{"formula": "α-cristobalite SiO2(101) slab bearing 4.9 single silanols (≡Si-OH) per square nanometer of surface", "case": "band of the rock of CH3 bonded to N (mixed with the antisymmetric deformation of CH3 bonded to N; the highest in wavenumber of 3 such; 2 modes per cell) at the reacting site after the step O-SiMe3* + ZrCp(NMe2)3 → O-Zr(C5H5)(NMe2)2* + SiMe3(NMe2) (earlier: SiMe3(NMe2) binds at O-H and loses NMe2 as HNMe2), 1.6 nm² per periodic cell", "xc": "r2SCAN+rVV10", "remark": "not checked against measurements; the product may have lower forms", "infrared intensity (per cell, field normal to the surface) [km/mol]": 2.2}